Computed values

silicon (001) (clean, 2x1 reconstruction), band of the Si-Si stretch of SiH2 bonded to two Si (mixed with the motion of the slab's own bonds; Si-Si stretch of SiH2 bonded to Si; one mode per cell) at the reacting site after the step Si2H6(g) → Si2H5* + H* (at the two atoms of one dimer (bare Si and bare Si)), supercell cross-section 2.4 nm²
functional: rev-vdW-DF2
remark: the product may have lower forms
vibrational frequency in the harmonic approximation: 445 cm-1

α-quartz SiO<sub>2</sub>, H–C complex (H<sub>i</sub>–C<sub>O</sub>), charge 0, C1 symmetry, local vibrational mode: the highest of 2, mainly a stretch of C-H
functional: RPBE at r2SCAN's lattice
vibrational frequency in the harmonic approximation: 3160 cm-1